First-principles data

a-InGaO (In:Ga = 3:1), O atom (bonded to 2 In and 1 Ga; 3.47 Å from the defect) at an O vacancy holding one H (charge +1; as H on metal; the missing O was bonded to 1 In and 2 Ga; nearest metals Ga at 1.8 Å, Ga at 2.2 Å, In at 2.3 Å, In at 3.2 Å and Ga at 3.2 Å) by HSE06 on r2SCAN geometries (remark: such values missed their lab check; a learned potential made the glass) -> C_Q(¹⁷O) 5.22 MHz